crystal & space group & case & functional & result \\
\hline
La2Ru2Zn & Immm & - & r2SCAN+rVV10 & density of states N(E) averaged over approximately E$_F$ ± 0.2 eV 0.542 states/eV per atom \\
Ti2AuC & P63/mmc & - & PBEsol & lowest optical phonon frequency at Γ (imaginary shown as negative) 49.02 cm-1; phonon-limited basal-plane resistivity at 300 K 47.64 μΩ cm; phonon-induced electrical resistivity in the c direction at 300 K 47.12 μΩ cm; λ$_e$-ph 0.610; electronic mean free path at T = 300 K 3.115 nm \\
SrAgSCl & P4/nmm & -2.4% uniaxial strain along [001] & AK13 & mean high-frequency relative permittivity 4.450; long-wavelength index of refraction (isotropic average) 2.109 \\
YScIn2N4 & C2/m & +1.2% biaxial strain in the (001) plane & LDA & calculated direct band gap 1.764 eV \\